First-principles data

According to DD-r²SCAN, the C–H complex (C_O–H_i) in monoclinic HfO2 (P2_1/c, No. 14) (on O bonded to 3 Hf at 2.08 Å on average, magnetization 0 μB per cell at charge +3 and 1 μB per cell at charge +2, not the lowest-energy form at charge +2) (remark: it has rearranged away from the named sites; one charge is never the lowest (negative U); the host also self-traps holes; such values missed their lab check) has a vertical emission energy for radiative hole capture at charge state +2 of 3.79 eV and a vertical excitation energy from the VBM to the defect level, initial charge state +3 of 6.13 eV.

According to r²SCAN, a Rh atom occupying a Si lattice site in beta-Si3N4 (spin-polarized, total moment 0 μB at charge state -3 and 1 μB at charge state -4) (remark: one charge is never the lowest (negative U); the spin is unsure; an unsure charge correction; such energies were too low in their lab check) has a vertical PL energy, conduction band electron captured by the defect at q = -3 of 0.13 eV, a vertical photoionisation energy for electron release from charge state -4 of 2.12 eV, a vertical emission energy for radiative hole capture at charge state -4 of 2.87 eV and a vertical excitation energy from the VBM to the defect level, initial charge state -3 of 4.86 eV.